Computed values

1. zinc-blende GaAs (space group F-43m), N on As's site next to interstitial H, charge +1, C3v symmetry, local vibrational mode: the highest of 4, mainly a stretch of N-H: r2SCAN harmonic vibrational wavenumber 3320 cm⁻¹, vibrational wavenumber in the harmonic approximation using a cell with 64 sites and a single k point 3342 cm⁻¹, harmonic frequency with the defect's H replaced by D 2424 cm⁻¹, ν̃_harm (¹⁴N → ¹⁵N at the defect's N) 3312 cm⁻¹
2. polar orthorhombic ZrO2 (space group 29) with cation-site Er at 12.5% and compensating O vacancies on 3.12% of the O sublattice, stress-free, Zr28Er4O62 SQS supercell, one configuration: r2SCAN (remark: not checked against measurements; a more distorted form of the stress-free polar phase is lower) average high-frequency dielectric constant ε∞ 4.84
3. gaseous bis(trimethylsilyl)selenium (Se(SiMe3)2), Si atom (bonded to 3 C and Se; one of 2 alike), isolated molecule: RPBE ΔSCF on r2SCAN+rVV10 geometries (remark: its lab check passed, but lacked some of these elements) Si 2p3/2 core ionization energy (vacuum-level reference, calibrated using one measured peak) 105.92 eV, Si 2p3/2 CLS relative to Si coordinated to 4 H in an isolated SiH4 molecule -1.18 eV
4. hydroxyl-covered monoclinic HfO2(001) with a bridging OH density of 7.6 × 10¹⁴ cm⁻², surface O atom (bonded to H and 2 Hf; level with the surface's top heavy atom; one of 4 alike): r2SCAN on r2SCAN+rVV10 geometries Bader charge on O in the ground state -1.31 e, Bader charge on O in the core-hole state, including the charge of the hole -0.80 e